[GGA-PBEsol] LuPb2TaO6 (R3): reciprocal of the direction-averaged inverse hole effective mass = 0.992 m_0, Voigt–Reuss–Hill shear modulus = 39.49 GPa, Young's modulus (Voigt–Reuss–Hill average) = 105.7 GPa, elastic stiffness constant C11 = 198.0 GPa, elastic stiffness constant C12 = 114.9 GPa
[PET-OMAD-S (machine-learned potential)] In4N3As (Amm2): atomic volume = 18.3 Å^3/atom
[PBEsol+U] Ag2Cu2TeO6 (C2/m): largest local magnetic moment (spin contribution) = 0.719 μB
[GGA-PBE] In2GaSb3 (I-4m2) (remark: doubtful): elastic stiffness constant C44 = 26.89 GPa, Poisson's ratio from the Hill-averaged bulk and shear moduli = 0.277, hardness (Vickers, empirical estimate) = 3.087 GPa, isotropic aggregate V_P = 3.514 km s⁻¹, shear sound speed (polycrystalline) = 1.952 km s⁻¹, Debye temperature from elastic wave velocities = 199.2 K
[GW (G0W0@PBE)] Mo2SSe2Te (Pm), ε_[010] = -2%, uniaxial: calculated band gap E_g = 1.02 eV
[HSE] W2S3Se (Pmm2): calculated lowest direct band-gap energy E_dir = 1.772 eV
[PET-OMAD-S (machine-learned potential)] ZrTa2TiSi4 (Pmm2) (remark: doubtful: it relaxed to a cell whose proportions differ from the given one's by over 8%): heat of formation = -0.45 eV per atom
[DFT-LDA] Cd5ZnTe6 (P3m1): calculated band gap E_g = 0.64 eV